At the DFT-PBEsol level, tetragonal Ti5Co4Al(110) surface in P4/mmm (6.1 Å thick film) shows a surface energy of 1.96 J/m². At the DFT-r2SCAN level, orthorhombic BaSrCdAs2(100) surface in Cmc2_1 (9.0 Å thick film) shows a surface energy of 0.85 J/m². At the DFT-HSE06 level, tetragonal Hf5RuZn4 in P4/mmm (remark: doubtful: it includes the strain energy of another functional's geometry) shows an energy of formation of -0.35 eV per atom. According to DFT-r2SCAN, tetragonal Ti4Nb4Zn(100) surface in I4/mmm (14.0 Å thick film) has a work function of 3.54 eV. At the DFT-PBEsol level, ZnAl2SeTe3 in P1 shows an energy of formation of -0.49 eV per atom. At the MACE-MPA-0 (machine-learned potential) level, monoclinic RuCo2Ni2Al5(11-20) surface in Cm (6.1 Å thick film) shows a surface energy of 1.81 J/m². At the DFT-PBEsol level, triclinic BaSr3In2Ga2O10 in P1 shows a mean electron mass of 0.28 electron masses. According to r²SCAN+rVV10, a Cr_{Al} center in delafossite copper aluminum dioxide in R-3m (site fraction 1/16) has a substitution energy of 2.21 eV. According to DFT (LDA), a Ge_{P} center (site 7 of 7) in rhombohedral In4Ga3P7 in R3m (site fraction 1/21) has a computed gap between filled and empty levels of 0.000 eV. According to DFT-PBEsol, tetragonal BaSr3Sb2O(100) surface in I4mm (5.0 Å thick film) has an ionization potential of 2.43 eV. At the r²SCAN+SOC level, orthorhombic Sc2Pd2Ge3(110) surface in Cmcm (7.8 Å thick film) shows a density of states within about 0.2 eV of the Fermi level of 0.562 states/eV per atom. According to r²SCAN+rVV10, a Cr_{Ag} center in trigonal silver thioaluminate in P3m1 (site fraction 1/9) has a net spin moment of the cell of 5 μB and a largest spin moment on one atom of 3.970 μB. At the DFT-PBEsol level, Fe substituting for Cu in Hf4CuZn in P4/mmm (1 in 4) shows a density of states within about 0.4 eV of the Fermi level of 0.694 states/eV per atom, a spin polarisation near the Fermi level of -0.17 %, a net spin moment of the cell of 0.306 μB and a largest spin moment on one atom of 0.482 μB. According to DFT-PBEsol, a Pt_{Ru}^0 center in tetragonal TaRuPt2 in P4/mmm (supercell size: 32 atoms) has a density of states within about 0.4 eV of the Fermi level of 0.473 states/eV per atom. At the DFT-r2SCAN level, a Li_{Ga} center in tetragonal YPt6Ga in P4/mmm (site fraction 1/4) shows a substitution energy of 0.27 eV. According to DFT-r2SCAN, tetragonal NbAu(110) surface in P4/mmm (8.0 Å thick film) has a mean distance to the nearest neighbour of 2.810 Å, a distance between the film's outermost nuclei of 6.024 Å and a shortest distance between two atoms of 2.767 Å.